{"formula": "a-CaMgSi₂O₆", "case": "reaction Mg-O + HF → Mg-F + H-O of one molecule with one Mg-O bond, at one 1.91 Å bond picked for a low product, with the attacked Mg bonded to 5 O, and the leaving O to 1 Si, 1 Mg and 1 Ca at angles of 98° and 123° to the bond, before the molecule comes", "xc": "r2SCAN+rVV10", "remark": "a learned potential made the glass", "q_Bader(attacked Mg) [e]": 1.68, "QTAIM charge of the leaving O atom [e]": -1.62}